At the r2SCAN meta-GGA level, La3As2S (space group P-3m1) shows an average DOS within approximately ±0.2 eV of the Fermi level of 0.320 states/eV per atom, a free-carrier plasma energy averaged over all directions of 3.598 eV, an ab-plane unscreened plasma frequency of 3.659 eV, a ħω_p,c of 3.472 eV, a ρ0λ averaged over transport directions of 25.69 10⁻¹⁶ Ω m² and a basal-plane resistivity scaling figure of merit (ρ0λ) of 24.86 10⁻¹⁶ Ω m².
According to rVV10, CaPdAlGe (space group R3m, rhombohedral) has an average DOS within approximately ±0.2 eV of the Fermi level of 0.555 states/eV per atom and a ⟨vF⟩ of 4.840 10⁵ m/s.
At the r2SCAN meta-GGA level, YB2C2 (space group I4/mcm, tetragonal) (on the lattice of CaB2C2) shows an average DOS within approximately ±0.2 eV of the Fermi level of 0.158 states/eV per atom.
According to r²SCAN-L, L10 VPt (+1% biaxial strain in the (001) plane) has an average DOS within approximately ±0.2 eV of the Fermi level of 0.790 states/eV per atom, a ⟨vF⟩ of 3.999 10⁵ m/s, a strain energy of 4.186 meV/atom and an average in-plane stress (tensile positive) of 4.627 GPa.
According to vdW-DF-C09, Sc2TiN3 (space group I4/mmm) has an average DOS within approximately ±0.2 eV of the Fermi level of 0.221 states/eV per atom.
At the rev-vdW-DF2 level, Rh3Sn (space group Pm-3m, cubic) (on the lattice of Ni3Sn) shows an average DOS within approximately ±0.2 eV of the Fermi level of 0.811 states/eV per atom and a ⟨vF⟩ of 3.978 10⁵ m/s.
At the LDA (VWN) level, KCdI2Br (space group P4/mmm) shows an average DOS within approximately ±0.2 eV of the Fermi level of 0.183 states/eV per atom.
At the r²SCAN+SOC level, TaZn2Al (space group P4/mmm, tetragonal) shows an average DOS within approximately ±0.2 eV of the Fermi level of 0.214 states/eV per atom.